{"formula": "interstitial S at the asymmetric 52.2° grain boundary (3 -4 0)/(2 -11 10) (Σ75) in fcc Cu", "case": "site ranked 2 of 62 from the most stable by a learned potential, 1.04 solute atoms per nm²", "xc": "r²SCAN", "remark": "not checked against measurements", "solute segregation energy with respect to the most stable solute site in bulk Cu (negative for attraction) [eV]": -1.11}